With EAM (force field), we obtain for tetragonal Ti2MoPd (space group P4/mmm, no. 123) a bulk modulus of 158 GPa.
With DFT-PBEsol, we obtain for tetragonal Zr2PdCu2 (space group I4/mmm, no. 139) a bulk modulus of 136 GPa.
With DFT-PBEsol, we obtain for monoclinic CdHgZn2Se4 (space group Cm, no. 8) a bulk modulus of 57 GPa.
With DFT-HSE06, we obtain for Co2AuCu (space group P4/mmm) a bulk modulus of 132 GPa.
With DFT-PBEsol, we obtain for tetragonal BeHgS2 (space group I-42d, no. 122) a bulk modulus of 77 GPa.
Calculations on tetragonal ZrCdIn2 (space group P4/mmm, no. 123) with DFT-PBEsol yield a bulk modulus of 91 GPa.
Calculations on orthorhombic In6As5Sb (space group Pmm2, no. 25) with PET-OMat-S+D3(BJ) (machine-learned potential) yield a bulk modulus of 51 GPa.
With DFT-PBEsol, we obtain for monoclinic AlInSSe2 (space group Cc, no. 9) a bulk modulus of 27 GPa.
Calculations on Cu3SnTe4 (space group I-42m) with DFT-PBEsol yield a bulk modulus of 58 GPa.
With PET-OMAD-S (machine-learned potential), we obtain for tetragonal IrCuZn4 (space group P4/mmm, no. 123) a bulk modulus of 104 GPa.
Calculations on trigonal Cd6Zn2Se5Te3 (space group P3m1, no. 156) with Stillinger-Weber (force field) yield a bulk modulus of 51 GPa.
Calculations on tetragonal Mg5CdPt4Au2 (space group I4/mmm, no. 139) with DFT-PBEsol yield a bulk modulus of 124 GPa.